Simulation summary

HSE06 predicts that lutetium on the lanthanum site in monoclinic NaLaFeWO6 [P21, monoclinic] (1 in 4) has a substitutional energy of 0.38 eV. HSE06 gives orthorhombic VFeMnGeN [Fmmm, orthorhombic] (remark: doubtful) a calculated electronic band gap of 0.00 eV.